RPBE run on Cr4NiZnSe8 in F-43m, No. 216 (remark: doubtful: it includes the strain energy of another functional's geometry) finished: energy of mixing ΔE_mix (reference states: NiCr2Se4 and ZnCr2Se4, both in space group Fd-3m) = 9.274 meV/atom